Q: What does HSE give for In2AlNP2 (100) in #44 (9.4 Å film)?
A: The E_surf is 0.51 J m-2.

Task: estimate the GGA-PBEsol result for MnPdGa2 (110) in #123 (5.9 Å film).
Answer: ⟨dNN⟩ 2.610 angstrom, film thickness t from the outermost nuclear positions 4.204 angstrom and smallest interatomic separation 2.592 angstrom

Q: What does r2SCAN+SOC give for Sc3Zn2In (110) in #123 (11.7 Å film)?
A: The E_surf is 1.32 J m-2.

Task: estimate the HSE result for Na2ZrSe3 in #12.
Answer: computed band gap Eg 2.12 eV

Q: What does r2SCAN-L give for 3R-cuprous aluminate (11-20) (5.7 Å film) (remark: doubtful: it includes the strain energy of another functional's geometry)?
A: The E_surf is 1.40 J m-2.

Q: What does r2SCAN+SOC give for a Te(P) center in Cu5AlP in #123 (1 in 4)?
A: The near-Fermi-level density of states (DOS, window half-width ≈ 0.4 eV) is 0.310 states/eV per atom.

Q: What does r²SCAN give for a neutral V(Ti) center (site 2 of 2) in Ta5Ti3C8 in #21 (32-atom cell, from the pure elements)?
A: The formation energy is 5.92 eV.

Task: estimate the r²SCAN result for the (001) surface of HT-TiPtGe in Pnma (11.2 Å film).
Answer: near-Fermi-level density of states (DOS, window half-width ≈ 0.2 eV) 0.585 states/eV per atom

Q: What does PET-OMat-S (machine-learned potential) give for WMn2 in #194?
A: The ΔEf is -0.14 eV atom⁻¹.

Q: What does r²SCAN give for a P(As) center (next to 6 Hf) in Hf3ZrBi2As2 in #156 (1 in 8)?
A: The energy of substitution is -0.80 eV.

Task: estimate the r²SCAN result for a P(C) center in Sc5C in #166 (1 in 4).
Answer: energy of substitution -0.56 eV

Q: What does r²SCAN give for Ti3NSe in #63?
A: The lattice constant a is 3.240 angstrom, the b is 10.58 angstrom, the c-axis lattice parameter is 7.816 angstrom, the density ρ is 5.864 g cm⁻³, the ⟨dNN⟩ is 2.184 angstrom and the smallest interatomic separation is 2.025 angstrom.